Crystal	Space group	Case	Theory	Remark	γ_surf [J m-2]
Pt5PdSi3(100) slab	C2	slab thickness = 6.1 Å	r2SCAN	doubtful: it includes the strain energy of another functional's geometry	1.47